Computed values

Q: What does hybrid DFT (HSE06) give for Au on Si's site in 4H-SiC (space group P63mc) (4H polytype, charge -1, spin 1, on the hexagonal site of Si, about Cs symmetry, nucleus: Si with 4 C at 1.83 to 1.89 Å, 3.16 Å from the atom with the most spin, mean of 2 alike) (remark: the ground state is unsure; the isotropic part lacks core polarization)?
A: The isotropic hyperfine interaction with the ²⁹Si nucleus is 9.10 MHz and the axial spin-dipolar term b of the ²⁹Si A-tensor (A∥ = a_iso + 2b) is 0.20 MHz.